Calculated properties

ordered Sn0.5Si0.5O2 in Cmmm (biaxially strained by -3% in the (001) plane) was studied in DD-r2SCANH, where its calculated E_gap equals 6.00 eV.
cadmium gallium selenide (CdGa2Se4) in P-42m was studied in evGW0@r2SCAN, where its calculated E_gap equals 2.26 eV. In experiments on CdGa2Se4 (defect chalcopyrite, I-4), the band gap is 2.43 eV (298 K).